Simulation summary

When stannite-type Cu2CdSiTe4 is calculated with r2SCAN+rVV10 shifted to the HSE06 gap, the refractive index for 589 nm light polarised normal to the c axis is 3.72 and the refractive index nc at 589 nm is 3.92.
We ran r2SCAN on Ti6NiCu in I4/mmm and found that its average volume per atom is 15.4 Å3/atom.
We ran r2SCAN on YAgZn11 in C2/m and found that its optical reflectivity R at 450 nm is 67 %, its optical reflectivity R at 550 nm is 62 %, its optical reflectivity R at 633 nm is 63 % and its optical reflectivity R at 650 nm is 64 %.
When Ac2SnBr8 in C2/m is calculated with r2SCAN+rVV10, the electron effective mass m* (in-plane) is 0.91 m_e, the electron DOS mass mde is 1.9 m_e, the CB effective density of states at 300 K is 6.5e+19 per cm³, the CB1–CB2 separation is 0.53 eV, the effective mass of holes is 7.5 m_e and the in-plane effective mass of holes is 5.2 m_e.